Computed values

r²SCAN+rVV10 gives a Br atom (bonded to 2 Hf of the surface) of reacted Br2 (split into Br (on Hf) and Br (on O)) on bare (-111) surface of monoclinic HfO2 (surface concentration Γ = 0.76 nm⁻²) (remark: other products may be lower) a shortest bond length Br-Hf (to the surface) of 2.72 Å, a longest bond length Br-Hf (to the surface) of 3.12 Å and a height above the adsorbate-free surface's top heavy atom of 1.1 Å.